AuGa₂LiSe₄ (space group I4̄, tetragonal) by hybrid DFT (HSE06) -> calculated band gap 1.73 eV